Computed values

Q: What does DFT-r2SCAN give for Ba4Y2Fe2O11 (Pmc2_1)?
A: The compression modulus is 102 GPa.